Computed values

Al(NMe2)3 adsorbed on amorphous SiO2 with 4.1 OH per nm², molecularly adsorbed at 0.69 per nm² by r²SCAN+rVV10 (remark: this method missed its lab check; one small patch, and a learned potential made the glass; counts from the monomer, though the vapour can be largely dimers; the surface is metastable, as it has a lower form; at best metastable, as a reacted form is lower in r2SCAN+rVV10) → energy of adsorption, negative when adsorption is favorable -1.58 eV
HfCl4 adsorbed on fluorinated anatase TiO2(101), with 5.2 terminal F and 5.2 bridging F per nm², coverage 0.86 per nm², intact by rev-vdW-DF2//r²SCAN+rVV10 (remark: not checked against measurements) → energy of adsorption, negative when adsorption is favorable -0.35 eV
adsorption system of TiI4 on hydroxylated ZrO2(-111) (monoclinic phase), 4.5 bridging OH nm^-2, coverage 0.75 per nm², intact by r²SCAN+rVV10 (remark: not checked against measurements; a bond of the surface opens) → energy of adsorption, negative when adsorption is favorable -2.62 eV
H2O adsorbed on hydroxylated monoclinic HfO2(-111), with 2.3 terminal OH, 2.3 bridging OH and 2.3 H2O per nm², coverage 0.76 per nm², intact by RPA@PBEsol//r²SCAN+rVV10 (remark: not checked against measurements) → energy of adsorption, negative when adsorption is favorable -0.89 eV
H<sub>2</sub>S/C54-TiSi<sub>2</sub>(001), clean surface, molecularly adsorbed at 0.64 per nm² by optB88-vdW (remark: not checked against measurements; the thin slab distorts; the surface is metastable, as it has a lower form; at best metastable, as a reacted form is lower in r2SCAN+rVV10) → energy of adsorption, negative when adsorption is favorable -0.93 eV
CO adsorbed on the Mo(110) surface precovered with 8.0 × 10^14 O atoms/cm², supercell area of 1.12 nm² by optB88-vdW//rev-vdW-DF2 (remark: the same calculation in rev-vdW-DF2 missed its lab check on clean surfaces) → E<sub>ad</sub> (negative = bound) -1.44 eV, ΔE<sub>ads</sub> relative to the clean surface (positive = weaker adsorption) 0.46 eV
MeSH adsorbed on Si(100)-(2×1), with one Cl on each dimer atom, coverage 0.85 per nm², intact by rev-vdW-DF2//r²SCAN+rVV10 (remark: not checked against measurements) → energy of adsorption, negative when adsorption is favorable -0.20 eV
PH3 adsorbed on bare α-MoO3(010), coverage 0.77 per nm², intact by r²SCAN+rVV10 (remark: not checked against measurements) → energy of adsorption, negative when adsorption is favorable -0.92 eV
Al(CH<sub>3</sub>)<sub>3</sub> on Al-terminated θ-CuAl<sub>2</sub>(001) with 5.5 preadsorbed Cl atoms per nm², supercell area of 1.46 nm² by rev-vdW-DF2 (remark: this method missed its lab check on clean surfaces; the surface itself rearranges; the layer rearranges into a higher form than its reference, and a lower one may exist) → E<sub>ad</sub> (negative = bound) -0.87 eV
atomic Cl adsorbed on Si-terminated tetragonal MoSi2(112) precovered with 3.2 Cl per nm², supercell area of 1.24 nm² by RPBE//rev-vdW-DF2 (remark: the same calculation in rev-vdW-DF2 missed its lab check on clean surfaces) → E<sub>ad</sub> (negative = bound) -3.15 eV, ΔE<sub>ads</sub> relative to the clean surface (positive = weaker adsorption) 0.30 eV
atomic H adsorbed on fluorinated α-Al2O3(0001), with 5.1 terminal F and 5.1 bridging F per nm², coverage 0.73 per nm² by RPBE-D3//r²SCAN+rVV10 (remark: not checked against measurements) → energy of adsorption, negative when adsorption is favorable -0.05 eV, adsorption energy E<sub>ads</sub>, with ½ E(H<sub>2</sub>) as the adsorbate reference 2.24 eV
PCl<sub>3</sub> adsorbed on the clean Si-Co-Si-terminated CoSi<sub>2</sub>(111) surface, molecularly adsorbed at 0.91 per nm² by r²SCAN+rVV10 (remark: not checked against measurements; at best metastable, as a reacted form is lower in r2SCAN+rVV10) → energy of adsorption, negative when adsorption is favorable -1.71 eV
O3 adsorbed on Si0.5Ge0.5(100)-(2×1), with one H on each dimer atom, coverage 0.82 per nm², intact by HSE06-D3//r²SCAN+rVV10 (remark: not checked against measurements; one random arrangement of the alloy; at best metastable, as a reacted form is lower in r2SCAN+rVV10; a bond of the surface opens) → energy of adsorption, negative when adsorption is favorable -3.12 eV
AlMe3 adsorbed on bare hexagonal La2O3(0001), molecularly adsorbed at 0.83 per nm² by rev-vdW-DF2//r²SCAN+rVV10 (remark: not checked against measurements; counts from the monomer, though the vapour can be largely dimers) → energy of adsorption, negative when adsorption is favorable -2.15 eV
MoOCl2 adsorbed on Mo/N-terminated β-Mo2N(001) by rev-vdW-DF2 (remark: this method missed its lab check; some starts fell apart, so it may be short-lived) → E<sub>ad</sub> (negative = bound) -5.01 eV, E<sub>f</sub> (vs. Mo(s), HCl(g), H<sub>2</sub>O(g), H<sub>2</sub>(g)) -3.93 eV
Hf(NMe2)4 adsorbed on β-Si3N4(0001) with 6.0 NH2 and 6.0 NH per nm², coverage 0.67 per nm², intact by RPBE-D3//r²SCAN+rVV10 (remark: not checked against measurements) → energy of adsorption, negative when adsorption is favorable -0.93 eV
Rh(acac)3 adsorbed on Rh(111) precovered with 5.1 O per nm², 1.57 nm² cell, acac: acetylacetonate by optB88-vdW//rev-vdW-DF2 (remark: the same calculation in rev-vdW-DF2 missed its lab check on clean surfaces) → E<sub>ad</sub> (negative = bound) -1.75 eV, ΔE<sub>ads</sub> relative to the clean surface (positive = weaker adsorption) 0.77 eV
NEtMe2 adsorbed on bare Cu(111), coverage 1.14 per nm², intact by r²SCAN+rVV10 (remark: this method missed its lab check) → energy of adsorption, negative when adsorption is favorable -1.03 eV
Si2H6 adsorbed on Ni/Si-terminated NiSi(111) by r²SCAN+rVV10//rev-vdW-DF2 (remark: the same calculation in rev-vdW-DF2 missed its lab check; some starts fell apart, so it may be short-lived) → E<sub>ad</sub> (negative = bound) -0.60 eV, E<sub>f</sub> (vs. SiH<sub>4</sub>(g), H<sub>2</sub>(g)) -0.48 eV
AlCl3 adsorbed on a bare RuO2(110) slab, coverage 0.85 per nm², intact by rev-vdW-DF2 (remark: the same calculation in r2SCAN+rVV10 missed its lab check; counts from the monomer, though the vapour can be largely dimers) → energy of adsorption, negative when adsorption is favorable -2.97 eV
W(CO)<sub>6</sub> adsorbed on a freestanding graphene sheet, molecularly adsorbed at 0.77 per nm² by r²SCAN+rVV10 (remark: not checked against measurements) → energy of adsorption, negative when adsorption is favorable -0.41 eV
COS(ads) on TiN(111) with NH termination, one NH on every next nitrogen lattice site, molecularly adsorbed at 1.08 per nm² by vdW-DF2 (remark: not checked against measurements; an idealized termination; at best metastable, as a reacted form is lower in r2SCAN+rVV10) → energy of adsorption, negative when adsorption is favorable -0.23 eV
HfCl<sub>4</sub> adsorbate on 4H-SiC(0001) with a complete Si–OH termination layer, molecularly adsorbed at 1.02 per nm² by rev-vdW-DF2//r²SCAN+rVV10 (remark: not checked against measurements; an idealized termination) → energy of adsorption, negative when adsorption is favorable -0.36 eV
AlMe2Cl adsorbed on a free monolayer of MoSe2, molecularly adsorbed at 0.66 per nm² by RPBE-D3//r²SCAN+rVV10 (remark: not checked against measurements; counts from the monomer, though the vapour can be largely dimers) → energy of adsorption, negative when adsorption is favorable -0.66 eV